Calculated properties

At the DFT-PBEsol level, Mn$_{2}$Ag$_{5}$Ga (P2/m, monoclinic) shows a ΔE$_{f}$ of 0.17 eV per atom.